First-principles data

1. the reaction Rh(CH2CHCH2)3* → Rh(CH2CHCH2)2* + CH2CHCH2* on Rh(111) precovered with 5.1 H per nm², 1.57 nm² cell: rev-vdW-DF2 (remark: DFT didn't follow the whole path) Rh-C distance in the transition state (breaking bond) 2.78 Å, magnitude of the transition state's imaginary frequency (rigid slab) 81 cm-1, net Bader charge on the adsorbate in the transition state -0.15 e